DFT-PBE predicts that monoclinic AlGaSe3 [C2/m, No. 12] ((001) biaxial strain, ε = -1%) has a longest distance from Al to its first shell of neighbours of 2.630 Å and a strain normal to the (001) plane of 0.473 %.

DFT-PBEsol predicts that orthorhombic AlIn2N3 [Imm2, No. 44] has a longest distance from Al to its first shell of neighbours of 1.948 Å.

PBE+D3(BJ) predicts that orthorhombic VAlAs2I2 [Amm2, No. 38] (uniaxially strained by -1.5% along [100]) has a longest distance from Al to its first shell of neighbours of 2.550 Å and a mean transverse strain of 0.036 %.

PBE+D3(BJ) predicts that monoclinic Al8Se5S3 [Pm, No. 6] ((001) biaxial strain, ε = +1.6%) has a longest distance from Al to its first shell of neighbours of 2.567 Å and a strain normal to the (001) plane of -0.835 %.

DFT-PBEsol gives monoclinic Ta2ScAlO8 [P2, No. 3] (pressure: 8 GPa) a longest distance from Al to its first shell of neighbours of 1.959 Å and a change in volume of -3.661 %.

rev-vdW-DF2 gives monoclinic AlB2N3 [Cm, No. 8] ((001) biaxial strain, ε = -1.2%) a longest distance from Al to its first shell of neighbours of 1.951 Å and a strain normal to the (001) plane of 1.367 %.

DFT-PBEsol gives In2AlGaAs4 [Pm] (+0.5% uniaxial strain along [100]) a longest distance from Al to its first shell of neighbours of 2.476 Å and a mean transverse strain of -0.131 %.

DFT-PBE predicts that monoclinic Al2Cu2Se3Te [C2, No. 5] (uniaxially strained by -0.8% along [100]) has a longest distance from Al to its first shell of neighbours of 2.624 Å and a mean transverse strain of 0.270 %.

DFT-PBE predicts that monoclinic AlGaInN3 [Cm, No. 8] (uniaxially strained by -2.4% along [100]) has a longest distance from Al to its first shell of neighbours of 1.956 Å and a mean transverse strain of 0.670 %.

DFT-PBE gives monoclinic Al3Ga [C2/m, No. 12] ((001) biaxial strain, ε = -3%) a longest distance from Al to its first shell of neighbours of 2.964 Å and a strain normal to the (001) plane of 5.680 %.

DFT-PBEsol gives orthorhombic Sb2TiAlO6 [Pmm2, No. 25] a longest distance from Al to its first shell of neighbours of 1.927 Å.

DFT-PBEsol gives PbAl2S4 [Cccm] (-2% biaxial strain in the (001) plane) a longest distance from Al to its first shell of neighbours of 2.282 Å and a strain normal to the (001) plane of 1.588 %.

DFT-PBEsol gives AgCu2Al3O6 [C2/m] (-0.5% biaxial strain in the (001) plane) a longest distance from Al to its first shell of neighbours of 1.952 Å and a strain normal to the (001) plane of 0.558 %.

DFT-PBE gives orthorhombic Al3GaPSbAs2 [Amm2, No. 38] a longest distance from Al to its first shell of neighbours of 2.625 Å.

DFT-PBE gives S-phase Al2CuMg a longest distance from Al to its first shell of neighbours of 3.125 Å.

DFT (r2SCAN) gives GaAlS3 [Cc] (+1.5% biaxial strain in the (001) plane) a longest distance from Al to its first shell of neighbours of 2.309 Å and a strain normal to the (001) plane of -0.549 %.

DFT-PBE gives orthorhombic Al3B5C [Amm2, No. 38] ((001) biaxial strain, ε = +3%) a longest distance from Al to its first shell of neighbours of 2.538 Å and a strain normal to the (001) plane of -0.823 %.

DFT-PBEsol gives monoclinic Al2In2S5O [C2, No. 5] (uniaxially strained by -1% along [100]) a longest distance from Al to its first shell of neighbours of 2.049 Å and a mean transverse strain of 0.330 %.

r²SCAN+D3(BJ) predicts that orthorhombic AlB3N4 [Imm2, No. 44] (pressure: 1.5 GPa) has a longest distance from Al to its first shell of neighbours of 1.688 Å and a change in volume of -3.862 %.

DFT-PBEsol gives monoclinic AlGaIn2N4 [Cm, No. 8] (uniaxially strained by -0.75% along [100]) a longest distance from Al to its first shell of neighbours of 1.978 Å and a mean transverse strain of 0.194 %.

DFT-PBEsol gives monoclinic Al5GaP6 [Cm, No. 8] (uniaxially strained by -2.4% along [010]) a longest distance from Al to its first shell of neighbours of 2.370 Å and a mean transverse strain of 0.614 %.

DFT-PBE gives monoclinic AlGa3P3As [Cm, No. 8] ((001) biaxial strain, ε = +0.8%) a longest distance from Al to its first shell of neighbours of 2.467 Å and a strain normal to the (001) plane of -0.701 %.

rev-vdW-DF2 gives Ga3AlB2N6 [Amm2] (at 0.5 GPa) a longest distance from Al to its first shell of neighbours of 1.790 Å and a change in volume of -1.689 %.

DFT (r2SCAN) gives monoclinic Al2InSc3N6 [C2, No. 5] (uniaxially strained by -1% along [001]) a longest distance from Al to its first shell of neighbours of 2.141 Å and a mean transverse strain of 0.206 %.